NH2/NH-terminated β-Si3N4(0001) (6.0 NH2 nm⁻², 6.0 NH nm⁻²), band of the Si-N stretch of NH2 bonded to Si (mixed with the motion of the slab's own bonds; rock of NH2 bonded to Si; 7 modes per cell) at the reacting site after the step N-MoF5* + NH3 → N-MoF4(NH2)* + HF (earlier: MoF6 binds at N-H and loses F as HF; one surface proton had also moved), 1.5 nm² cell by rev-vdW-DF2 (remark: not checked against measurements; the product may have lower forms) → I_IR per cell (E ⊥ surface) 61 km/mol
α-cristobalite SiO2(101) with a single-silanol density of 4.9 nm⁻², band of the bend of OH bonded to Si (mixed with the Si-O stretch of OH bonded to Si; motion of the slab's own bonds; one mode per cell) at the reacting site before the step O-SiMe3* + SiH2(NEt2)2 → O-SiH2(NEt2)* + SiMe3(NEt2) (earlier: SiMe3(NMe2) binds at O-H and loses NMe2 as HNMe2), 1.6 nm² cell by DFT (PBEsol) (remark: not checked against measurements) → I_IR per cell (E ⊥ surface) 5.2 km/mol
clean InAs(110), band of the C-H stretch of CH3 bonded to N (the higher in wavenumber of 2 such; 2 modes per cell) at the reacting site after the step SiMe3(NMe2) → SiMe3* + NMe2*, 1.6 nm² cell by rev-vdW-DF2 (remark: not checked against measurements; the product may have lower forms) → I_IR per cell (E ⊥ surface) 93 km/mol
hydroxylated monoclinic HfO2(-111) slab carrying 2.3 bridging and 2.3 terminal OH groups per square nanometer, band of the C-H stretch of CH3 bonded to C (the higher in wavenumber of 2 such; one mode per cell) at the reacting site after the step O-H* + AlEt3 → O-AlEt2* + C2H6, 1.3 nm² cell by DFT (PBEsol) (remark: not checked against measurements; the product may have lower forms) → I_IR per cell (E ⊥ surface) 19 km/mol